Simulation summary

Formula; Space group; System; Method; Remark; Result; experiment
silver sulfide; Cmcm, orthorhombic; -; PBEsol+D3(BJ); -; calculated direct band gap 1.113 eV; Ag2S (α, acanthite, P21/c): band gap = 0.9 eV (300 K, direct)
Sn5STe4; Imm2, orthorhombic; +3% biaxial strain in the (100) plane; N12; doubtful: the gap is so narrow that the bands may be crossed or inverted; calculated direct band gap 0.399 eV; -
CCl3F; Pnma; at 6 GPa; rVV10; -; calculated direct band gap 4.516 eV; -
C3H5N9; P-1, triclinic; -1% biaxial strain in the (001) plane; r2SCAN+D3(BJ); -; calculated direct band gap 3.655 eV; -
LaSH; P-6m2, hexagonal; at 9 GPa; WC; -; calculated direct band gap 2.186 eV; -
MgCdS2; P-4m2, tetragonal; on the lattice of MgCdSe2; HSE; -; "calculated direct band gap 2.645 eV; Voigt–Reuss–Hill shear modulus 21.05 GPa; Young's modulus (Voigt–Reuss–Hill average) 51.51 GPa; C11 63.73 GPa; C12 8.45 GPa; C13 21.68 GPa"; -
Fr2NaLiSe2; P-4m2; on the lattice of Fr2NaLiTe2; HSE; -; calculated direct band gap 2.223 eV; -
Sr3HfMn2O9; P-3m1, trigonal; -; rSCAN; -; calculated direct band gap 2.155 eV; -